HfSnS4 (hafnium tin sulfide) in Pnc2 was studied in r²SCAN, where its calculated band gap Eg equals 0.32 eV. ZrRuTe (zirconium ruthenium telluride) in F-43m was studied in HSE12, where its calculated band gap Eg equals 1.96 eV. Within PET-OMat-S+D3(BJ) (machine-learned potential), In2GaN3 (indium gallium nitride) in P-3m1 (-0.75% uniaxial deformation along [0001]) is found to have an energy relative to the unstrained structure of 0.748 meV per atom and a uniaxial stress σ (positive in tension) of -2.706 GPa. AgLi2LaP2 (silver lithium lanthanum phosphide) in P-3m1 (fixed NaLi2LaP2 cell) was studied in MGGAC, where its calculated band gap Eg equals 0.98 eV. Within GGA-PBEsol, copper indium telluride in I-42d (remark: without LO-TO splitting) is found to have an ω_max(Γ) of 180 cm^-1. SrMgCdN2 (strontium magnesium cadmium nitride) in I4mm was studied in HSE, where its volume per atom equals 17.3 Å^3/atom. HgPb2Sn2Te5 (mercury lead tin telluride) in Imm2 was studied in GGA-PBEsol, where its mean density of states in a window of roughly ±0.2 eV centred on EF equals 0.270 states/eV per atom. Within r2SCAN+D4, CsK4Cl5 (cesium potassium chloride) in Immm (remark: without LO-TO splitting) is found to have an ω_max(Γ) of 182 cm^-1. Al4P3As in P-4m2 (-0.8% uniaxial deformation along [100]) was studied in OFR2, where its calculated band gap Eg equals 1.41 eV. Within MN15-L, B3N2As in I-4m2 (at 5 GPa) is found to have a calculated band gap Eg of 0.96 eV. Within GGA-PBEsol, Ba2ZrTiO6 in Fm-3m is found to have a mean electronic dielectric constant ε∞ of 5.675, an orientationally averaged refractive index in the long-wavelength limit of 2.382 and a Δn (ne − no) of 0.000. Within PBE0-1/3, CsRb3Tl2In2Te4 in Pm is found to have a volume per atom of 43.4 Å^3/atom. Within r²SCAN, Al5PSb4 in R3m is found to have a ΔEf of -0.31 eV atom⁻¹. ScRhGa in P-6m2 was studied in PET-MAD-S 1.6 (machine-learned potential), where its elastic tensor component C44 equals 35.94 GPa, its VRH Poisson's ratio equals 0.350, its polycrystalline longitudinal sound velocity equals 4.922 km/s, its S-wave velocity of the polycrystalline material equals 2.362 km/s and its θD^el equals 309.6 K. Nb2Mo3Si (niobium molybdenum silicide) in Cmmm was studied in TPSS (remark: doubtful: it includes the strain energy of another functional's geometry), where its formation energy referenced to the Cmmm phases of Nb5Si and Mo5Si equals -43.23 meV per atom. K2CsOI in P4/mmm was studied in r²SCAN, where its ΔEf equals -1.44 eV atom⁻¹. BaMgRh2N2 in P4/mmm was studied in GGA-PBEsol, where its density equals 6.190 g cm⁻³, its average nearest-neighbor distance ⟨dNN⟩ equals 2.128 Å, its a equals 5.348 Å, its c-axis lattice parameter equals 3.709 Å and its average Ba-site bond length (4 nearest neighbors) equals 2.674 Å. Within PET-OMat-S (machine-learned potential), CaGa3 intermetallic in Pm-3m (remark: without LO-TO splitting) is found to have an ω_max(Γ) of 212 cm^-1. Within SevenNet-0 (machine-learned potential), Cd3Hg2SeTe4 in R3m (-2.4% equibiaxial strain in (10-10), other strain components zero) is found to have an energy relative to the unstrained structure of 10.46 meV per atom and an average of the two in-plane principal stresses (tension taken as positive) of -2.065 GPa. Within r²SCAN, NaLuTe2 (sodium lutetium telluride) in R-3m is found to have a ΔEf of -1.51 eV atom⁻¹. HfTi2Fe3Al6 in Imm2 (on the lattice of HfTi2Ru3Al6) was studied in GGA-PBEsol (remark: without LO-TO splitting), where its ω_max(Γ) equals 380 cm^-1. Within DFT-LDA, Cd3Hg2S4Te in Imm2 (remark: doubtful: it includes the strain energy of another functional's geometry) is found to have a ΔEf of -0.42 eV atom⁻¹. Within r2SCAN+SOC, Cd7Sn in Fm-3m is found to have a mean density of states in a window of roughly ±0.2 eV centred on EF of 0.333 states/eV per atom. Within HSE, Ti4CuGaC2 (titanium copper gallium carbide) in P-6m2 (remark: doubtful: it includes the strain energy of another functional's geometry) is found to have a ΔEf of -0.69 eV atom⁻¹.